DFT results

r2SCAN meta-GGA gives spinel ZnIn2O4 (Fd-3m) a K<sub>0</sub> of 157 GPa.
r2SCAN meta-GGA gives Mg2AsN3 (Imm2) a K<sub>0</sub> of 139 GPa.